DFT results

Crystal	Space group	Functional	ΔE_f [eV atom⁻¹]
ScAlO3	R3c	HSE06	-3.4